DFT results

formula; symmetry; functional; electronic DOS in a window of about ±0.2 eV centered on the Fermi energy [states/eV per atom]
trigonal SrAl2Ga2; P-3m1, no. 164; RPBE; 0.400